DFT results

## a-ZrF₄, reaction Zr* + 4 F* + 4 Sn(acac)2(g) → Zr vacancy + Zr(acac)4(g) + 4 SnF(acac)(g) at a top Zr atom (originally bonded to 6 F), surface unit cell of 1.39 nm²
rev-vdW-DF2//r2SCAN+rVV10 results
remark: r2SCAN+rVV10 missed its lab check on which materials etch; one site of one small amorphous model
energy of the overall reaction per atom removed: 1.78 eV

## MnCl₂ bulk (space group R-3m), etch reaction MnCl2(s) + HNMe2(g) → MnCl(NMe2)(g) + HCl(g)
RPBE//r2SCAN+rVV10 results
remark: only r2SCAN+rVV10 has a lab check's verdict
energy of the overall reaction per atom removed: 2.10 eV

## MgF2(110), reaction Mg* + 2 F* + CH3CN(g) → Mg vacancy + MgF2(CH3CN)(g) at a top Mg atom (originally bonded to 5 F), 1.58 nm² cell
r2SCAN+rVV10 results
remark: not checked against measurements
energy of the overall reaction per atom removed: 5.11 eV

## (011̄2) GaF₃ at the fivefold site, reaction Ga* + 3 F* + pyridine(g) → Ga vacancy + GaF3(py)(g) (py = pyridine) at a top Ga atom (originally bonded to 5 F), surface unit cell of 2.01 nm²
HSE06-D3(BJ)//r2SCAN+rVV10 results
remark: not checked against measurements
energy of the overall reaction per atom removed: 2.46 eV

## a-HfF₄, reaction Hf* + 4 F* + 4 C2H6(g) → Hf vacancy + Hf(C2H5)4(g) + 4 HF(g) at a top Hf atom (originally bonded to 6 F), surface unit cell of 1.39 nm²
ωB97M-V//r2SCAN+rVV10 results
remark: r2SCAN+rVV10 missed its lab check on which materials etch; one site of one small amorphous model
energy of the overall reaction per atom removed: 13.00 eV

## fluorinated bixbyite In2O3(111), with 3.4 F per nm², reaction In* + 3 F* + 3 HI(g) → In vacancy + InI3(g) + 3 HF(g) at a top In atom (originally bonded to 3 O and 3 F), 1.78 nm² cell
ωB97M-V//r2SCAN+rVV10 results
remark: r2SCAN+rVV10 missed its lab check on which materials etch
energy of the overall reaction per atom removed: 3.76 eV

## (100) ScF₃ at the fivefold site, reaction Sc* + 3 F* + 3 Htfac(g) → Sc vacancy + Sc(tfac)3(g) + 3 HF(g) (tfac = trifluoroacetylacetonate) at a top Sc atom (originally bonded to 5 F), surface unit cell of 1.62 nm²
ωB97M-V//r2SCAN+rVV10 results
remark: r2SCAN+rVV10 missed its lab check on which materials etch; includes a rearrangement of the surface; the vacancy's form may be peculiar to r2SCAN+rVV10
energy of the overall reaction per atom removed: 3.78 eV

## CaO bulk (space group Fm-3m), etch reaction CaO(s) + 2 HCl(g) + 2 pyridine(g) → CaCl2(py)2(g) + H2O(g) (py = pyridine)
RPBE//r2SCAN+rVV10 results
remark: only r2SCAN+rVV10 has a lab check's verdict
energy of the overall reaction per atom removed: -1.70 eV

## β-PbF2(111), reaction Pb* + 2 F* + 2 HNMe2(g) → Pb vacancy + Pb(NMe2)2(g) + 2 HF(g) at a top Pb atom (originally bonded to 7 F), 1.35 nm² cell
HSE06-D3(BJ)//r2SCAN+rVV10 results
remark: r2SCAN+rVV10 missed its lab check on which materials etch; may include a rearrangement of the surface; the vacancy's form may be peculiar to r2SCAN+rVV10
energy of the overall reaction per atom removed: 4.83 eV

## LiF(100) surface, reaction Li* + F* + 2 THF(g) → Li vacancy + LiF(THF)2(g) at a top Li atom (originally bonded to 5 F), surface unit cell of 1.18 nm²
HSE06-D3(BJ)//r2SCAN+rVV10 results
remark: not checked against measurements
energy of the overall reaction per atom removed: 2.60 eV

## SnF₄(001) surface, reaction Sn* + 4 F* + 2 N2H4(g) → Sn vacancy + SnF4(N2H4)2(g) at a top Sn atom (originally bonded to 6 F), surface unit cell of 1.65 nm²
RPBE//r2SCAN+rVV10 results
remark: not checked against measurements
energy of the overall reaction per atom removed: -0.25 eV

## fluorinated rutile SnO2(110), with 9.3 F per nm², reaction Sn* + 4 F* + 3 Hdmae(g) → Sn vacancy + SnF(dmae)3(g) + 3 HF(g) (dmae = 2-dimethylaminoethoxide) at a top Sn atom (originally bonded to 5 O and 1 F), 1.29 nm² cell
r2SCAN+rVV10 results
remark: this method missed its lab check on which materials etch; sensitive to the slab's thickness
energy of the overall reaction per atom removed: 5.14 eV

## bulk CaF2 (space group Fm-3m), etch reaction CaF2(s) + 2 H(Me2amd)(g) → Ca(Me2amd)2(g) + 2 HF(g) (Me2amd = N,N'-dimethylacetamidinate)
r2SCAN+rVV10 results
energy of the overall reaction per atom removed: 5.26 eV

## bare rutile-phase GeO₂(110) slab, reaction Ge* + 4 Hhfac(g) → Ge vacancy holding 4 H + Ge(hfac)4(g) at a top Ge atom (originally bonded to 5 O), surface unit cell of 1.43 nm²
RPBE//r2SCAN+rVV10 results
remark: r2SCAN+rVV10 missed its lab check on which materials etch; sensitive to the slab's thickness
energy of the overall reaction per atom removed: 1.10 eV

## BaF₂ bulk (space group Fm-3m), etch reaction BaF2(s) + HCOOH(g) → BaF(HCOO)(g) + HF(g)
rev-vdW-DF2//r2SCAN+rVV10 results
remark: only r2SCAN+rVV10 has a lab check's verdict
energy of the overall reaction per atom removed: 3.48 eV

## HfF₄(100) with a single extra HfF₄ formula unit, reaction Hf* + 4 F* + 4 CH3OH(g) → Hf(OCH3)4(g) + 4 HF(g) at the added Hf atom (originally bonded to 6 F), surface unit cell of 1.52 nm²
r2SCAN+rVV10 results
remark: this method missed its lab check on which materials etch
energy of the overall reaction per atom removed: 4.00 eV

## InF3(01-12), reaction In* + 3 F* + 3 Htfac(g) → In vacancy + In(tfac)3(g) + 3 HF(g) (tfac = trifluoroacetylacetonate) at a top In atom (originally bonded to 6 F), 1.17 nm² cell
RPBE//r2SCAN+rVV10 results
remark: r2SCAN+rVV10 missed its lab check on which materials etch
energy of the overall reaction per atom removed: 2.69 eV

## (011̄2) face of α-AlF₃ after addition of one AlF₃ formula unit, reaction Al* + 3 F* + H2O(g) → AlF2(OH)(g) + HF(g) at the added Al atom (originally bonded to 5 F), surface unit cell of 1.92 nm²
RPBE//r2SCAN+rVV10 results
remark: r2SCAN+rVV10 missed its lab check on which materials etch
energy of the overall reaction per atom removed: 2.27 eV

## (110) surface of α-PdCl₂, reaction Pd* + 2 Cl* + 2 HBr(g) → Pd vacancy + PdBr2(g) + 2 HCl(g) at a top Pd atom (originally bonded to 4 Cl), surface unit cell of 1.55 nm²
r2SCAN+rVV10 results
remark: this method missed its lab check on which materials etch; another spin state is close in energy
energy of the overall reaction per atom removed: 4.67 eV

## LaCl₃ bulk (space group P63/m), etch reaction LaCl3(s) + 3 CH3SH(g) → La(SCH3)3(g) + 3 HCl(g)
r2SCAN+rVV10 results
energy of the overall reaction per atom removed: 6.03 eV

## fluorinated monoclinic ZrO2(-111), with 18.0 F per nm², reaction Zr* + 4 F* + 3 Hacac(g) → Zr vacancy + ZrF(acac)3(g) + 3 HF(g) at a top Zr atom (originally bonded to 6 F; already out on the surface, 6.4 Å from its lattice site), in a rebuilt form of the surface, 1.33 nm² cell
r2SCAN+rVV10 results
remark: this method missed its lab check on which materials etch; the surface has many rebuilt forms, and lower ones may exist; the surface is metastable, as it has a lower form
energy of the overall reaction per atom removed: 2.33 eV

## CuCl bulk (space group F-43m), etch reaction CuCl(s) + C2H6(g) → Cu(C2H5)(g) + HCl(g)
RPBE//r2SCAN+rVV10 results
remark: only r2SCAN+rVV10 has a lab check's verdict
energy of the overall reaction per atom removed: 2.67 eV

## CuCl₂(001) surface, reaction Cu* + 2 Cl* + 2 Hacnac(g) → Cu vacancy + Cu(acnac)2(g) + 2 HCl(g) (acnac = 4-iminopent-2-en-2-olate) at a top Cu atom (originally bonded to 4 Cl), surface unit cell of 1.67 nm²
r2SCAN+rVV10 results
remark: this method missed its lab check on which materials etch; a lower magnetic state may exist
energy of the overall reaction per atom removed: 3.01 eV

## NiF₂(110) surface, reaction Ni* + 2 F* + HI(g) → Ni vacancy + NiFI(g) + HF(g) at a top Ni atom (originally bonded to 5 F), surface unit cell of 1.20 nm²
r2SCAN+rVV10 results
remark: this method missed its lab check on which materials etch
energy of the overall reaction per atom removed: 4.86 eV